Q: What does MS0 give for Sn$_2$SeTe (space group Cm) (-0.5% [100] uniaxial strain)?
A: The hole eff. mass (directional harmonic avg.) is 0.141 mₑ.

Q: What does DFT-r2SCAN give for Cu3P (space group Pm-3m)?
A: The formation energy per atom is 0.26 eV atom⁻¹.
Measurements on Cu3P (hexagonal, P63cm) find a formation enthalpy of -0.3913 eV/atom (298 K).

Q: What does SCAN0 give for ZrS$_3$ (space group P2$_1$/m) (-2.25% [001] uniaxial strain)?
A: The calculated electronic band gap is 2.93 eV.
Experiment gives unstrained ZrS3 (ZrSe3 type, P21/m) an optical gap of 2.2 eV (optical absorption).

Task: estimate the DFT-HSE06 result for MgAg$_2$ZrSe$_4$ (space group I$\bar{4}$).
Answer: calculated electronic band gap 2.58 eV

Q: What does MS-PBEl give for Zr$_2$PdCu (space group P4/mmm)?
A: The atomic volume is 17.9 Å3/atom.

Task: estimate the DFT-PBEsol result for Pt$_7$Pd$_2$ (space group P$\bar{6}$2m).
Answer: elastic constant C$_{33}$ 473.0 GPa, elastic constant C$_{44}$ 20.14 GPa, VRH Poisson's ratio 0.433, speed of sound (longitudinal, polycrystalline) 4.019 km/s, S-wave velocity of the polycrystalline material 1.383 km/s and Debye temperature Θ$_D$ from the average sound velocity 189.6 K

Task: estimate the DFT-PBEsol result for Ta$_2$O$_5$ (space group Pmmn) (-0.5% [100] uniaxial strain).
Answer: first-shell Ta bond distance (max.) 2.200 angstrom and avg. transverse strain ε$_T$ 0.149 %

Task: estimate the DFT-PBEsol result for Mg$_3$Hg$_2$STe$_4$ (space group R3m) (+3% [1$\bar{1}$00] uniaxial strain).
Answer: calculated electronic band gap 0.24 eV

Q: What does PET-MAD-S 1.6 (machine-learned potential) give for AgCuZnSiTe$_4$ (space group I$\bar{4}$) (remark: without LO-TO splitting)?
A: The highest-frequency Γ mode without LO–TO splitting is 334 1/cm.

Task: estimate the PET-OMat-S+D3(BJ) (machine-learned potential) result for CuC$_4$N$_6$ (space group P4$_2$/mnm) (remark: without LO-TO splitting).
Answer: highest-frequency Γ mode without LO–TO splitting 2317 1/cm

Task: estimate the MS-B86bl result for GeBi$_2$Se$_2$Te$_2$ (space group R$\bar{3}$m) (at p = 2 GPa).
Answer: DOS near E$_F$ (about ±0.2 eV) 0.420 states/eV per atom

Q: What does PBEsol+DMFT give for Sr$_2$RhFeGe$_2$ (space group P$\bar{4}$m2)?
A: The largest long-lived d-shell local moment in the paramagnetic state is 0.574 Bohr magnetons, the largest instantaneous d-electron local moment is 1.864 Bohr magnetons and the quasiparticle mass enhancement is 1.314.